DFT results

Q: What does PBE+D2 give for AlBNP in P-6m2?
A: The formation energy is -0.48 eV/atom.

Task: estimate the LDA result for Zn3InScO6 in R3m.
Answer: formation energy -2.35 eV/atom

When NiSi (Pnma) is measured, the formation enthalpy is -20.6 kcal/mol, or -0.447 eV/atom (298 K).
Q: What does LDA give for NiSi in Fm-3m (remark: doubtful: it includes the strain energy of another functional's geometry)?
A: The formation energy is -0.03 eV/atom.

Task: estimate the PET-OMat-S (machine-learned potential) result for Co3Pt3Ni2 in Pmm2.
Answer: formation energy -0.08 eV/atom

Task: estimate the r²SCAN result for La2FeAlO6 in P4/mmm (remark: doubtful).
Answer: formation energy -3.14 eV/atom

Measurements on SiO2 (P3221) find a formation enthalpy of -3.1468 eV/atom (low quartz, 298.15 K, fluorine combustion calorimetry).
Task: estimate the LDA result for low quartz (silicon(IV) oxide).
Answer: formation energy -3.15 eV/atom

Task: estimate the PBEsol result for lithium aluminium chloride (LiAlCl4) in P-42c.
Answer: formation energy -1.69 eV/atom

Q: What does PBE give for Cd4S2SeTe in Pmmm?
A: The formation energy is -0.38 eV/atom.

Task: estimate the rev-vdW-DF2 result for MoSeTe in P-6m2.
Answer: formation energy -0.44 eV/atom

Q: What does PBEsol give for BAl3As3Sb in Ima2?
A: The formation energy is -0.09 eV/atom.

Q: What does MACE-MPA-0 (machine-learned potential) give for ZrTaSiN in R3m?
A: The formation energy is -0.77 eV/atom.

Task: estimate the PBE result for BaPbFeBiO6 in F-43m (in the ferromagnetic phase) (remark: doubtful: it includes the strain energy of another functional's geometry).
Answer: formation energy -1.43 eV/atom